Simulation summary

Crystal & System & Theory & Shortest interfacial Xe-Ru bond, adsorbate Xe to substrate Ru [angstrom] & Shortest interfacial F-Ru bond, adsorbate F to substrate Ru [angstrom] \\
\hline
XeF2 adsorbed on Ru(0001), with a quarter layer of O in hcp hollows (2×2) & coverage 0.99 per nm², reacted: split into Xe (on Ru) and 2 × F (on Ru), 2 Xe-F bonds opened & r²SCAN+rVV10 & 2.96 & 1.93 \\